Computed values

| Compound | Symmetry | System | Method | Calculated smallest direct gap [eV] |
|---|---|---|---|---|
| plumboselite (Pb3SeO5) | - | two-dimensional crystal, 2-layer stack | HISS | 4.225 |
| InGaAlP3 | Cc | (010) surface, 5.9 Å film | HISS | 1.740 |